DFT results

Compound	Case	Method	Remark	Result
bare Ru(0001) surface	(cyclopentadienyl)tris(dimethylamido)hafnium adsorbed on a full inhibitor layer of trichloro(propyl)silane (bound by Si(nPr)Cl3 → SiC3H7Cl* + 2 Cl*; 1.3 per nm²), less one molecule per cell,, slab cell with a surface area of 1.57 nm²	transition-state theory on r²SCAN+rVV10	not checked against measurements; the inhibitors move aside, over an unknown barrier; with estimated vibrations	activation energy for molecular desorption from the Arrhenius equation at 250 °C 3.85 eV; log10(ν_des / s⁻¹) for desorption of the intact molecule at 250 °C 23.9; log10[k_des,mol (s⁻¹)] at 150 °C -22.0; log10[k_des,mol (s⁻¹)] at 250 °C -13.2; log10[k_des,mol (s⁻¹)] at 350 °C -7.3
gaseous AlMeCl2	name: dichloro(methyl)aluminium	CCSD(T)//ωB97X-D3(BJ)	not checked against measurements	adiabatic electron affinity 0.81 eV; anion vertical electron detachment energy (VEDE) 1.92 eV